formula, system, functional, remark, log10(rate on oxidised Cu / rate on HfO2) at 150 °C, log10(rate on oxidised Cu / rate on HfO2) at 250 °C, log10(rate on oxidised Cu / rate on HfO2) at 350 °C
Cu2O(100) representing native copper oxide (bridging OH density 5.6 nm⁻²) versus a-HfO2 (OH density 6.7 nm⁻²), "initial uptake of tetrakis(dimethylamido)hafnium after the inhibitor butylphosphonic acid (100 Pa; a full layer wherever it stays), precursor at 10 Pa", transition-state theory on optB88-vdW//r2SCAN+rVV10 (no better than guessing on published processes), "r2SCAN+rVV10 missed its lab check on sticking probabilities; first steps on ideal surfaces, not a film's selectivity; one patch of a glass that a learned potential made; this approach missed its lab check on selectivity; uptake on HfO2 is rough; uptake on oxidised Cu may be too low", -63.7, -51.1, -42.5